Relaxed structures from a DFT study of S on Zn's site at the S core of the 30° Shockley partial in ZnS (F-43m)

They can include metastable forms and reference structures, such as a clean host or a free molecule. Learned potentials proposed many of the starting structures, and made any amorphous part.

The defect in the dipole's cell (S289Zn287, charge -2), relaxed in r2SCAN:
576
Lattice="20.4859 -18.6917 0.9476 19.2474 18.6917 -1.1336 0 0 15.2456" pbc="T T T"
Zn 12.669 9.678 -0.475
Zn 25.913 9.801 -0.535
S 12.695 12.046 -0.471
S 25.913 12.102 -0.496
S 21.562 5.847 -0.372
Zn 17.102 6.58 -0.377
Zn 23.737 6.659 -0.431
S 17.106 8.927 -0.409
S 23.725 8.975 -0.449
Zn 19.305 9.718 -0.403
S 19.324 12.053 -0.382
Zn 14.915 12.798 -0.398
Zn 21.534 12.864 -0.409
Zn 21.615 3.521 -0.288
S 21.561 15.188 -0.339
Zn 17.184 15.937 -0.307
S 24.033 -0.394 -0.082
Zn 19.62 0.397 -0.098
Zn 26.156 0.451 -0.111
S 15.397 -3.51 0.143
Zn 17.559 -2.713 0.073
Zn 24.201 -2.734 0.106
S 28.751 -3.435 0.21
Zn 11.101 -2.822 0.226
Zn 28.738 -5.828 0.298
S 13.265 -6.63 0.354
Zn 8.871 -5.778 0.534
Zn 30.991 -2.778 0.531
S 8.875 -3.488 0.597
S 35.441 -3.544 0.62
Zn 4.541 -2.673 0.733
S 31.175 -0.397 0.8
S 37.756 -0.412 0.757
Zn 35.597 0.384 0.799
S 4.552 -0.348 0.885
Zn 2.405 0.418 0.928
Zn 8.696 0.474 1.002
S 35.738 2.712 0.979
Zn 4.824 3.527 1.099
Zn 31.469 3.61 1.105
S 9.203 2.801 1.213
S 31.449 5.9 1.173
Zn 29.254 0.635 1.308
S 29.254 2.879 1.338
Zn 7.11 6.62 1.262
Zn 27.024 6.711 1.347
Zn 11.484 3.373 1.367
S 11.534 5.783 1.367
S 13.774 8.901 1.438
S 27.02 9.007 1.359
Zn 24.825 12.897 1.424
Zn 24.886 3.558 1.547
S 18.241 5.827 1.538
S 24.859 5.87 1.471
Zn 13.743 6.527 1.473
Zn 20.426 6.615 1.531
S 20.417 8.945 1.503
Zn 15.978 9.675 1.493
Zn 22.611 9.754 1.463
S 16.009 12.027 1.508
S 22.618 12.072 1.491
Zn 18.221 12.817 1.527
S 10.752 -0.376 1.622
S 16.114 2.716 1.584
S 22.742 2.728 1.627
Zn 18.291 3.489 1.62
S 18.258 15.155 1.593
Zn 20.481 15.967 1.573
S 14.168 -0.4 1.762
S 20.746 -0.393 1.82
S 27.328 -0.378 1.822
Zn 16.309 0.391 1.819
Zn 22.899 0.405 1.805
S 23.058 -15.932 2.035
S 18.693 -3.5 1.987
S 25.361 -3.481 2.031
Zn 20.868 -2.724 1.972
Zn 18.707 -15.172 2.058
S 18.763 -12.841 2.125
S 25.363 -12.807 2.128
Zn 20.978 -12.051 2.102
S 20.989 -9.712 2.115
Zn 23.198 -8.944 2.126
S 16.561 -6.616 2.131
S 23.189 -6.595 2.083
Zn 18.743 -5.825 2.077
Zn 25.392 -5.841 2.125
Zn 14.259 -2.708 2.051
Zn 27.566 -2.75 2.08
Zn 14.413 -12.029 2.205
S 14.395 -9.726 2.241
S 27.613 -9.7 2.195
Zn 16.588 -8.929 2.156
S 29.849 -6.598 2.221
S 12.109 -3.52 2.238
Zn 29.837 -8.982 2.27
Zn 12.161 -5.81 2.275
Zn 9.977 -8.902 2.38
S 9.963 -6.609 2.422
Zn 32.076 -5.888 2.378
S 32.11 -3.519 2.439
Zn 34.353 -2.776 2.528
Zn 7.826 -2.654 2.54
S 5.591 -3.49 2.628
S 34.473 -0.425 2.693
Zn 32.349 0.429 2.729
Zn 38.86 0.395 2.675
S 1.284 -0.387 2.823
S 7.68 -0.372 2.903
Zn 5.572 0.423 2.856
Zn 34.694 3.528 2.893
S 32.477 2.738 2.995
S 5.875 2.766 3.028
Zn 12.442 0.418 3.124
Zn 30.352 6.691 3.093
Zn 8.149 3.48 3.152
S 8.194 5.853 3.183
S 28.145 5.932 3.239
S 10.449 8.921 3.24
S 12.68 2.734 3.311
Zn 28.117 3.651 3.256
Zn 10.437 6.527 3.281
Zn 12.662 9.664 3.337
Zn 25.907 9.785 3.277
S 12.689 12.033 3.34
S 25.904 12.084 3.317
S 14.889 5.781 3.392
S 21.555 5.838 3.437
Zn 17.081 6.563 3.435
Zn 23.731 6.649 3.379
S 17.093 8.912 3.402
S 23.717 8.963 3.362
Zn 19.293 9.705 3.409
S 19.311 12.04 3.429
Zn 14.909 12.79 3.414
Zn 21.52 12.848 3.404
S 19.44 2.718 3.537
S 26.01 2.753 3.457
Zn 14.907 3.408 3.467
Zn 21.605 3.512 3.522
S 21.541 15.171 3.47
Zn 17.179 15.932 3.506
S 17.445 -0.395 3.726
S 24.033 -0.396 3.725
Zn 19.597 0.388 3.705
Zn 26.156 0.449 3.698
Zn 21.993 -15.165 3.948
S 22.012 -3.497 3.888
Zn 17.543 -2.719 3.881
Zn 24.198 -2.735 3.915
S 19.765 -15.961 3.96
S 22.058 -12.822 4.009
Zn 24.285 -12.059 4.04
Zn 17.685 -12.05 4.035
S 24.301 -9.703 4.039
Zn 19.884 -8.938 4.019
S 19.865 -6.607 3.983
S 26.524 -6.586 4.043
Zn 15.438 -5.817 4.038
Zn 22.058 -5.835 3.98
S 15.387 -3.515 3.955
S 28.75 -3.44 4.022
S 15.478 -12.847 4.1
S 17.685 -9.727 4.056
Zn 26.52 -8.957 4.102
Zn 28.736 -5.834 4.112
Zn 13.288 -8.934 4.153
S 13.265 -6.639 4.16
Zn 11.035 -2.679 4.209
S 11.083 -9.707 4.268
Zn 30.99 -2.781 4.343
Zn 8.869 -5.812 4.35
S 35.436 -3.55 4.431
S 8.854 -3.53 4.418
Zn 4.521 -2.704 4.554
S 31.176 -0.4 4.612
S 37.751 -0.416 4.573
Zn 35.593 0.381 4.612
S 11.082 -0.477 4.679
S 4.487 -0.385 4.735
Zn 8.954 0.289 4.804
Zn 2.36 0.417 4.76
S 35.734 2.709 4.789
Zn 31.468 3.609 4.917
S 9.264 2.68 5.044
Zn 4.833 3.506 4.959
S 31.446 5.899 4.985
Zn 29.255 0.634 5.118
S 29.253 2.877 5.149
Zn 7.129 6.563 5.117
S 11.541 5.745 5.203
Zn 27.02 6.697 5.157
S 27.013 8.991 5.17
Zn 24.814 12.875 5.24
Zn 11.521 3.315 5.251
S 18.233 5.816 5.344
S 24.854 5.861 5.281
Zn 13.74 6.517 5.29
Zn 20.418 6.605 5.34
S 13.769 8.892 5.25
S 20.409 8.935 5.312
Zn 15.973 9.668 5.305
Zn 22.603 9.741 5.274
S 16.003 12.02 5.32
S 22.606 12.058 5.301
Zn 18.215 12.811 5.339
S 16.102 2.686 5.388
S 22.739 2.723 5.434
Zn 18.269 3.474 5.425
Zn 24.883 3.551 5.357
S 18.251 15.149 5.405
Zn 20.475 15.959 5.389
S 14.178 -0.449 5.622
S 20.744 -0.396 5.619
S 27.329 -0.38 5.632
Zn 16.27 0.33 5.643
Zn 22.897 0.401 5.61
S 18.692 -3.505 5.791
S 25.36 -3.481 5.839
Zn 20.864 -2.726 5.779
S 23.058 -15.938 5.855
Zn 18.702 -15.174 5.871
S 18.759 -12.843 5.935
Zn 20.972 -12.052 5.915
S 20.985 -9.713 5.925
Zn 23.192 -8.942 5.937
S 16.56 -6.623 5.937
S 23.186 -6.595 5.892
Zn 18.74 -5.827 5.885
Zn 25.389 -5.839 5.933
Zn 27.566 -2.751 5.89
Zn 14.263 -2.695 5.892
S 25.366 -12.827 5.95
Zn 14.411 -12.032 6.014
S 14.391 -9.73 6.049
S 27.617 -9.742 6.014
Zn 16.585 -8.934 5.964
S 29.846 -6.612 6.033
Zn 29.833 -8.998 6.085
Zn 12.161 -5.863 6.095
S 12.137 -3.599 6.083
Zn 9.973 -8.929 6.191
S 9.958 -6.643 6.234
Zn 32.072 -5.896 6.189
S 32.108 -3.525 6.251
Zn 34.352 -2.78 6.34
Zn 7.786 -2.653 6.347
S 5.567 -3.519 6.443
S 34.472 -0.428 6.507
Zn 32.348 0.427 6.541
Zn 38.85 0.394 6.495
S 7.815 -0.419 6.637
Zn 5.726 0.349 6.617
S 1.269 -0.396 6.654
Zn 34.693 3.522 6.704
S 5.924 2.718 6.847
S 32.475 2.735 6.806
Zn 30.35 6.687 6.908
Zn 8.239 3.277 7.044
S 8.221 5.74 7.009
Zn 28.117 3.648 7.068
S 28.143 5.929 7.053
Zn 10.429 6.512 7.101
S 10.447 8.909 7.052
Zn 12.659 9.659 7.149
Zn 25.902 9.768 7.089
S 25.895 12.062 7.13
S 12.737 2.646 7.176
S 14.902 5.79 7.204
S 21.554 5.836 7.246
Zn 17.092 6.567 7.244
Zn 23.73 6.643 7.19
S 17.097 8.915 7.213
S 23.712 8.955 7.173
Zn 19.296 9.707 7.22
S 12.688 12.03 7.151
S 19.312 12.041 7.24
Zn 14.908 12.789 7.226
Zn 21.522 12.85 7.216
S 19.443 2.718 7.341
S 26.009 2.752 7.268
Zn 14.913 3.421 7.265
Zn 21.606 3.512 7.33
S 21.544 15.173 7.282
Zn 17.181 15.931 7.32
Zn 12.947 0.241 7.443
S 17.488 -0.407 7.536
S 24.036 -0.395 7.531
Zn 19.626 0.391 7.516
Zn 26.158 0.449 7.507
S 22.015 -3.497 7.695
Zn 17.561 -2.726 7.697
Zn 24.2 -2.734 7.724
S 19.761 -15.962 7.773
Zn 21.99 -15.166 7.765
S 22.051 -12.823 7.82
Zn 17.683 -12.055 7.846
Zn 24.278 -12.059 7.849
S 24.297 -9.702 7.847
Zn 19.882 -8.94 7.83
S 19.867 -6.609 7.791
S 26.521 -6.585 7.849
Zn 22.057 -5.835 7.789
S 15.415 -3.546 7.773
S 28.749 -3.441 7.832
S 15.477 -12.854 7.907
S 17.685 -9.733 7.863
Zn 26.516 -8.955 7.901
Zn 15.446 -5.843 7.854
Zn 28.735 -5.836 7.92
S 10.872 -0.487 7.882
Zn 13.289 -8.953 7.971
S 13.273 -6.662 7.984
Zn 11.021 -2.713 7.986
S 11.08 -9.712 8.087
Zn 8.861 -5.842 8.16
S 8.837 -3.577 8.215
S 35.437 -3.551 8.244
Zn 30.989 -2.783 8.154
Zn 4.526 -2.695 8.368
S 31.174 -0.401 8.424
S 37.751 -0.417 8.394
Zn 35.594 0.381 8.427
S 4.547 -0.377 8.512
Zn 2.414 0.411 8.555
S 35.733 2.71 8.603
Zn 4.855 3.5 8.747
Zn 31.466 3.605 8.729
S 31.445 5.894 8.798
Zn 29.253 0.632 8.931
Zn 7.131 6.576 8.878
S 9.387 2.623 8.987
S 29.251 2.875 8.962
S 11.57 5.782 9.02
Zn 27.023 6.702 8.971
S 27.016 8.996 8.986
Zn 24.812 12.865 9.049
Zn 11.582 3.378 9.068
S 24.857 5.866 9.093
Zn 13.766 6.54 9.101
S 13.781 8.911 9.063
S 20.413 8.939 9.124
Zn 15.985 9.68 9.116
Zn 22.606 9.741 9.085
S 16.012 12.031 9.131
S 22.604 12.056 9.114
S 16.124 2.707 9.198
S 22.743 2.728 9.245
Zn 18.294 3.484 9.234
Zn 24.887 3.556 9.169
S 18.245 5.824 9.156
Zn 20.427 6.611 9.151
Zn 18.225 12.819 9.151
S 18.264 15.157 9.218
Zn 20.49 15.968 9.203
S 14.211 -0.431 9.409
S 20.769 -0.395 9.43
S 27.325 -0.379 9.444
Zn 16.331 0.37 9.409
Zn 22.916 0.407 9.423
S 18.714 -3.512 9.603
S 25.358 -3.479 9.65
Zn 20.881 -2.725 9.591
S 23.075 -15.939 9.658
Zn 18.7 -15.173 9.685
S 18.756 -12.842 9.749
S 25.37 -12.826 9.746
Zn 20.969 -12.049 9.727
S 20.982 -9.711 9.738
Zn 23.19 -8.939 9.746
S 16.576 -6.639 9.749
S 23.184 -6.592 9.704
Zn 18.752 -5.834 9.697
Zn 25.387 -5.837 9.74
Zn 14.267 -2.727 9.656
Zn 27.565 -2.75 9.7
Zn 9.782 0.235 9.728
Zn 14.414 -12.05 9.826
S 27.617 -9.731 9.807
Zn 16.592 -8.949 9.778
S 29.847 -6.607 9.841
S 14.401 -9.75 9.858
Zn 29.834 -8.993 9.892
Zn 12.155 -5.846 9.892
S 12.132 -3.57 9.863
Zn 9.975 -8.917 10.01
Zn 32.073 -5.893 9.999
S 9.958 -6.629 10.061
S 32.109 -3.522 10.062
Zn 7.774 -2.707 10.122
Zn 34.352 -2.778 10.152
S 5.554 -3.534 10.255
S 34.471 -0.427 10.32
Zn 38.878 0.393 10.303
Zn 5.763 0.42 10.392
Zn 32.347 0.428 10.353
S 7.77 -0.507 10.478
S 1.304 -0.387 10.458
Zn 34.693 3.524 10.519
S 32.475 2.736 10.619
S 5.956 2.764 10.641
Zn 30.35 6.685 10.719
Zn 8.276 3.434 10.846
S 8.215 5.846 10.795
Zn 28.117 3.649 10.881
S 28.143 5.93 10.866
Zn 10.444 6.539 10.914
S 10.456 8.935 10.862
Zn 25.911 9.793 10.902
S 25.913 12.09 10.945
S 12.791 2.687 11.001
S 14.925 5.815 11.018
Zn 23.737 6.656 11.003
S 17.11 8.931 11.025
S 23.723 8.969 10.986
Zn 12.667 9.675 10.96
Zn 19.309 9.72 11.032
S 12.694 12.043 10.962
Zn 14.914 12.797 11.037
Zn 21.535 12.865 11.028
S 26.01 2.754 11.081
Zn 14.957 3.453 11.087
Zn 21.617 3.521 11.143
S 21.562 5.846 11.06
Zn 17.112 6.586 11.056
S 19.325 12.054 11.053
S 21.567 15.188 11.097
Zn 17.186 15.936 11.129
Zn 13.01 0.301 11.238
S 19.454 2.727 11.157
S 17.513 -0.402 11.313
Zn 19.651 0.4 11.316
Zn 26.159 0.45 11.323
S 24.036 -0.393 11.351
S 15.432 -3.546 11.548
S 22.016 -3.494 11.515
Zn 17.579 -2.725 11.495
Zn 24.202 -2.732 11.539
S 19.768 -15.961 11.581
Zn 21.997 -15.168 11.563
S 22.056 -12.822 11.626
Zn 24.284 -12.057 11.646
Zn 19.883 -8.937 11.646
S 19.868 -6.606 11.612
Zn 22.059 -5.833 11.605
S 28.749 -3.436 11.642
S 15.476 -12.851 11.728
Zn 17.683 -12.052 11.663
S 17.685 -9.729 11.685
S 24.298 -9.699 11.652
Zn 26.516 -8.947 11.697
S 26.522 -6.578 11.655
Zn 15.457 -5.847 11.651
Zn 28.736 -5.829 11.728
Zn 11.007 -2.62 11.725
S 10.944 -0.368 11.683
Zn 13.297 -8.971 11.77
S 13.29 -6.683 11.759
S 11.084 -9.713 11.899
Zn 8.876 -5.78 11.986
Zn 30.989 -2.78 11.964
S 8.85 -3.509 12.055
S 35.442 -3.544 12.055
Zn 4.553 -2.665 12.177
S 31.174 -0.398 12.236
S 37.758 -0.413 12.196
Zn 35.599 0.382 12.235
S 4.595 -0.346 12.321
Zn 2.447 0.412 12.368
S 35.738 2.711 12.414
Zn 4.845 3.507 12.528
Zn 31.468 3.61 12.541
S 31.448 5.9 12.611
Zn 29.254 0.636 12.745
S 9.331 2.703 12.724
Zn 7.114 6.625 12.672
S 29.253 2.879 12.775
Zn 11.505 3.355 12.844
S 11.578 5.791 12.826
Zn 27.024 6.706 12.783
S 27.017 9.001 12.797
S 24.858 5.869 12.906
Zn 13.764 6.552 12.906
S 13.787 8.922 12.873
S 20.426 8.955 12.937
Zn 15.99 9.687 12.927
Zn 22.62 9.766 12.896
S 16.016 12.037 12.943
S 22.632 12.085 12.925
Zn 24.838 12.927 12.853
S 16.14 2.718 13.024
Zn 24.887 3.558 12.982
S 18.254 5.837 12.971
Zn 20.438 6.625 12.964
Zn 18.229 12.824 12.962
S 18.266 15.161 13.029
Zn 20.491 15.971 13.008
S 14.318 -0.454 13.121
S 22.743 2.729 13.06
Zn 18.309 3.5 13.052
Zn 16.415 0.39 13.203
Zn 22.904 0.407 13.24
S 20.751 -0.389 13.254
S 27.328 -0.377 13.258
S 18.699 -3.499 13.424
Zn 14.299 -2.752 13.442
Zn 20.873 -2.721 13.407
S 23.072 -15.934 13.463
Zn 18.706 -15.173 13.492
Zn 20.975 -12.051 13.535
S 20.988 -9.711 13.55
S 23.188 -6.592 13.517
Zn 18.746 -5.824 13.514
S 25.361 -3.478 13.464
Zn 27.567 -2.748 13.513
S 18.762 -12.842 13.56
S 25.368 -12.814 13.551
Zn 14.413 -12.032 13.644
S 27.613 -9.694 13.616
Zn 16.588 -8.932 13.594
Zn 23.197 -8.94 13.556
S 16.564 -6.618 13.571
Zn 25.391 -5.837 13.553
S 12.175 -3.631 13.552
S 14.394 -9.729 13.682
Zn 29.835 -8.973 13.697
S 29.849 -6.591 13.652
Zn 12.178 -5.898 13.66
Zn 9.974 -8.915 13.818
Zn 32.077 -5.885 13.811
S 9.966 -6.626 13.867
S 32.111 -3.516 13.873
Zn 34.355 -2.774 13.962
Zn 7.843 -2.519 13.974
S 5.62 -3.461 14.068
S 34.473 -0.424 14.128
Zn 38.875 0.395 14.108
S 7.904 -0.264 14.229
Zn 5.776 0.406 14.243
Zn 32.349 0.43 14.163
S 1.302 -0.384 14.255
Zn 34.696 3.527 14.328
S 32.478 2.738 14.429
S 5.905 2.784 14.451
Zn 8.183 3.525 14.479
Zn 30.353 6.694 14.531
S 8.193 5.905 14.599
Zn 28.118 3.654 14.692
S 28.146 5.936 14.677
Zn 10.432 6.565 14.689
S 10.454 8.952 14.669
S 11.135 -0.597 14.797
S 12.76 2.649 14.795
S 14.91 5.809 14.827
S 26.011 2.755 14.893
Zn 14.927 3.452 14.898
Zn 13.204 0.311 14.96
S 19.45 2.726 14.975
S 17.467 -0.387 15.168
S 22.014 -3.495 15.326
S 19.769 -15.96 15.392
Zn 21.998 -15.165 15.37
S 22.059 -12.821 15.438
S 19.868 -6.605 15.421
Zn 22.061 -5.834 15.416
S 15.48 -12.847 15.537
Zn 24.287 -12.055 15.456
Zn 17.687 -12.049 15.472
S 17.687 -9.725 15.494
S 24.302 -9.698 15.467
Zn 19.886 -8.937 15.456
Zn 26.518 -8.942 15.52
S 26.524 -6.574 15.472
Zn 15.442 -5.819 15.475
Zn 13.29 -8.928 15.595
S 11.086 -9.703 15.709
